First-principles data

At the r2SCAN+rVV10 with HSE06 band edges level, monolayer GeS on Cu(110) (remark: the sheet didn't stay whole; this method failed a lab check: a barrier's change between two contacts, against spectra) shows an n-SBH of 1.28 eV and a p-SBH of 1.12 eV.

At the r2SCAN+rVV10 level, a PbO(100)/LiO(0001) junction shows a work of separation W_sep of 0.393 J/m^2, a shortest distance across the interface of 2.75 Å and an interface dipole potential step ΔV of 0.279 eV.

At the r2SCAN+rVV10 with HSE06 band edges level, a Ta(100) contact to CaSe(100) (remark: this method failed a lab check: a barrier's change between two metals on one substrate) shows an n-SBH of 0.275 eV and a p-SBH of 2.57 eV.

At the r2SCAN+rVV10 with HSE06 band edges level, BiOI on WSi2N4 (remark: this method failed a lab check: barrier for holes) shows a ΔE_v (WSi2N4 relative to BiOI) of 1.11 eV.